Computed values

Within HISS, Se₆TiZr (Pm) is found to have a calculated energy band gap of 1.03 eV.
stannite BeCu2SnSe4 (I-42m) was studied in PBE0-1/3 (remark: doubtful: the cell isn't fully relaxed), where its calculated energy band gap equals 2.05 eV.
PtRb₂S₂ (Immm) was studied in HSE, where its calculated energy band gap equals 2.39 eV.
AgIn₄Ni (P4/mmm) (P = 3 GPa) was studied in r²SCAN, where its calculated energy band gap equals 0.00 eV.